Simulation summary

Q: What does r²SCAN+rVV10 with HSE06 band edges give for NbAs2 (10-1) [C2/m]/SrS (100) [Fm-3m] (remark: this method failed a lab check: a barrier's change between two metals on one substrate)?
A: The n-type SBH is 2.61 eV and the p-type SBH is 0.808 eV.

Q: What does r²SCAN+rVV10 with HSE06 band edges give for P-3m1 Co2AlSi2(01-11) on C2/m Ga2O3(100) (remark: this method failed a lab check: a barrier's change between two metals on one substrate)?
A: The n-type SBH is 0.0615 eV and the p-type SBH is 4.11 eV.

Q: What does r²SCAN+rVV10 with HSE06 band edges give for Sb (0001) on ThO2 (110)?
A: The n-type SBH is 4.78 eV.

Task: estimate the r²SCAN with HSE06 band edges result for a WSi2/InAs (110) Schottky junction (remark: this method failed a lab check: a barrier's change between two contacts on one III–V crystal; this method failed a lab check: a barrier's change between two nitrides or other such compounds on Si or Ge).
Answer: n-type SBH -0.643 eV and p-type SBH 0.892 eV

Task: estimate the r²SCAN+rVV10 with HSE06 band edges result for NbIr3 (111) [Pm-3m]/AlPO4 (0001) [P3_121] (remark: this method failed a lab check: a barrier's change between two metals on one substrate).
Answer: n-type SBH 2.82 eV and p-type SBH 5.02 eV

Task: estimate the r²SCAN+rVV10 with HSE06 band edges result for Al (100) [Fm-3m]/ScPtSb (100) [F-43m] (remark: this method failed a lab check: a barrier's change between two metals on one substrate).
Answer: n-type SBH 0.870 eV and p-type SBH -0.0931 eV

Task: estimate the r²SCAN+rVV10 with HSE06 band edges result for WTe2 (001) [Pmn2_1]/BeSe (111)A [F-43m], fit 2 (remark: this method failed a lab check: a barrier's change between two metals on one substrate).
Answer: n-type SBH 2.95 eV and p-type SBH 0.387 eV

Q: What does r²SCAN+rVV10 with HSE06 band edges give for YGe (001) [Cmcm]/ZnO (10-10) [P6_3mc] (remark: this method failed a lab check: a barrier's change between two metals on one substrate)?
A: The n-type SBH is -0.0945 eV and the p-type SBH is 2.62 eV.

Q: What does r²SCAN+rVV10 with HSE06 band edges give for TiAl (101) [P4/mmm]/MgTi2O5 (001) [Cmcm] (remark: this method failed a lab check: a barrier's change between two metals on one substrate)?
A: The n-type SBH is 0.533 eV and the p-type SBH is 3.92 eV.

Q: What does r²SCAN with hybrid band edges give for the interface between Hf0.9Be0.1O1.9 and GaN (remark: a learned potential made the glass; this method failed a lab check: barrier for electrons)?
A: The conduction band offset (CBO, Hf0.9Be0.1O1.9 minus GaN) is 1.85 eV.

Task: estimate the r²SCAN+rVV10 with HSE06 band edges result for CuTe (001) [Pmmn]/Bi2GeO5 (110) [Cmc2_1] (remark: this method failed a lab check: a barrier's change between two metals on one substrate).
Answer: n-type SBH 2.28 eV and p-type SBH 1.25 eV

Q: What does r²SCAN+rVV10 with HSE06 band edges give for Pd2Si (10-10) [P-62m]/In2Si2O7 (010) [C2/m] (remark: this method failed a lab check: a barrier's change between two metals on one substrate)?
A: The n-type SBH is 1.46 eV and the p-type SBH is 3.32 eV.